Simulation summary

According to PBEsol, CuIrRuTa [Pmmm] has an electrical resistivity at 300 K of 23.2 micro-ohm cm. According to r2SCAN, Sc2SbTe [R-3m] has an electrical resistivity at 300 K of 24.9 micro-ohm cm.